First-principles data

[r2SCAN] lutetium silicide (LuSi) (Cmcm) (remark: without LO-TO splitting): highest optical phonon frequency at Γ = 361 cm-1
[PBEsol] barium vanadium nickel phosphide (BaVNiP2) (I-4m2), +0.8% biaxial strain in the (110) plane: lowest zone-center optical phonon frequency (negative if imaginary) = 84.81 cm-1
[DD-PBE0] sodium lithium tantalum sulfide (NaLiTa2S4) (P-3m1), -0.5% biaxial strain in the (0001) plane: calculated VBM–CBM gap = 1.0 eV
[PBEsol] intermetallic MnCo3 (Pm-3m): calculated VBM–CBM gap = 0.0 eV